Computed values

Compound, System, Theory, Remark, Result
Ta diffusion along the (10-12)[1-210] symmetric tilt grain boundary in hcp Ru, -, DFT-PBEsol, the same calculation in r2SCAN missed its lab check, E_m of the substitutional Ta–Ru vacancy pair along [1-210] 2.57 eV; E_m of the substitutional Ta–Ru vacancy pair along [10-1-1] 3.13 eV
Ta diffusion along the coincidence-site-lattice interface between Ru(0001) and Ti-terminated TiN(111), "near-coincidence 16:13 cell, rotated through 13.9°, TiN layer under 0.3% and 0.3% in-plane strain", DFT-PBEsol, the same calculation in r2SCAN missed its lab check; an idealized interface, E_m of the substitutional Ta–Ru vacancy pair along [2-1-10] 2.80 eV; E_m of the substitutional Ta–Ru vacancy pair along [01-10] 2.80 eV